First-principles data

Compound	Space group	Case	Functional	Computed band gap Eg [eV]
TeAsCl	#156	-	HSE06+D3(BJ)	1.63
(11-20)-oriented BeZn3S2Se2 surface	#160	9.5 Å film	HSE03	3.22
NbCoGe	#216	-	r²SCAN	1.34
WPd4Au	Pmmm	(110) surface, 9.1 Å film	PBEsol	0.00